DFT results

We ran HSE on rhombohedral WTaLiO6 (#146) and found that its calculated smallest direct band-gap energy E_g,dir is 4.24 eV.